{"formula": "low-density a-InGaZnO₄ model with ρ = 5.24 g·cm⁻³", "case": "O atom (bonded to 2 In and 2 Zn; 3.98 Å from the defect) at an O vacancy holding one H (charge -1; as H on metal; the missing O was bonded to 1 In, 2 Ga and 1 Zn; nearest metals Zn at 1.6 Å, In at 2.0 Å, Ga at 2.3 Å, In at 3.2 Å and Ga at 3.4 Å)", "xc": "r2SCAN", "remark": "such values missed their lab check; a learned potential made the glass; it may ionize in a larger cell; metals trap two of the electrons, and in HSE06 such forms are almost never as stable as charge +1", "¹⁷O NMR quadrupolar coupling parameter C_Q [MHz]": 3.16, "EFG asymmetry parameter η": 0.81}